{"formula": "Co4Mn3Fe", "sg": "Im-3m", "xc": "DFT (PBEsol)", "density of states N(E) averaged over approximately E_F ± 0.2 eV [states/eV per atom]": 0.747, "degree of spin polarisation around E_F [%]": 74.00, "maximum local spin moment [Bohr magnetons]": 2.845}
{"formula": "TiSiC2", "sg": "P-4m2", "xc": "PET-OMAD-S (machine-learned potential)", "polycrystalline shear modulus in the Voigt-Reuss-Hill approximation [GPa]": 57.99, "Young's modulus E in the Hill approximation [GPa]": 157.5, "c11 [GPa]": 348.2, "c12 [GPa]": 65.90, "c13 [GPa]": 136.4, "c33 [GPa]": 286.3}